1. the gas-phase protolysis Ru(Me-amd)2(CO)2 + HI → Ru(Me-amd)I(CO)2 + HMe-amd, HMe-amd: N,N'-dimethylacetamidine, Me-amd: N,N'-dimethylacetamidinate: transition-state theory with Eckart tunneling on ωB97M-V//ωB97X-D3(BJ) (remark: this method missed its lab check on rates; overstated, as the saddle lies below the reactants; the pair may be trapped as a complex) log10 of the reaction probability per collision (100 °C, high-pressure limit) -0.1, log10 of the reaction probability per collision (200 °C, high-pressure limit) -0.7, log10 of the reaction probability per collision (300 °C, high-pressure limit) -1.3, log10 of the reaction probability per collision (400 °C, high-pressure limit) -1.8
2. 6-atom palladium cluster on the bare (110) surface of rutile TiO₂, lowest form found, unreacted with the surface: r2SCAN+rVV10 (remark: this method missed its lab check; depends on the slab's thickness) binding energy per atom against isolated adatoms (positive if bound) 0.99 eV, energy to detach one atom as an isolated adatom 0.75 eV, binding energy per atom against free atoms (positive if bound) 2.99 eV, energy to split into adsorbed clusters of 4 and 2 atoms 1.79 eV, energy to split into adsorbed clusters of 3 and 3 atoms 1.94 eV